First-principles data

Crystal	Space group	Method	Result
La2Bi4O9	C2	r²SCAN shifted to the HSE06 gap	RI (long-wavelength limit) 2.32; high-frequency dielectric constant ε$_∞$ 5.37; refractive index at 589 nm 2.44; birefringence Δn at long wavelengths 0.066; birefringence Δn at 589 nm 0.103; photon energy at which the direct absorption coefficient reaches 1 μm⁻¹ 2.95 eV
LaIr2Al2	I4/mmm	DFT-r2SCAN	calculated band gap with SOC 0.00 eV
ScTi$_2$Mo	P4/mmm, tetragonal	DFT-r2SCAN	absorption cross section per unit volume of a small sphere in water from 400 to 700 nm 12 μm²/μm³; absorption cross section per unit volume of a small sphere in water from 700 to 1350 nm 5.4 μm²/μm³
AlSnSe$_2$	I4/mcm, tetragonal	r²SCAN+rVV10	Al-3p N(E$_F$) per eV per Al atom 0.079; Sn-5s N(E$_F$) per eV per Sn atom 0.053; Sn-5p N(E$_F$) per eV per Sn atom 0.77; Se-4p N(E$_F$) per eV per Se atom 0.040
Sc$_2$Hf$_2$N$_3$	C2/m, monoclinic	DFT-r2SCAN	total DOS at the Fermi energy calculated with SOC 0.34 per eV per atom; cohesive energy E$_c$ including the spin-orbit interaction 6.69 eV atom⁻¹
ThMn12-type YFe12	I4/mmm	DFT-r2SCAN	Y-4d N(E$_F$) per eV per Y atom 0.40; Fe-3d N(E$_F$) per eV per Fe atom 0.53
Na$_4$CP$_2$O$_7$·2H$_2$O	P$\bar{4}$, tetragonal	r²SCAN+rVV10	energy separation between the two highest valence bands 0.00 eV
Sb11S18	P1	r²SCAN+rVV10	total DOS at the Fermi energy calculated with SOC 0.20 per eV per atom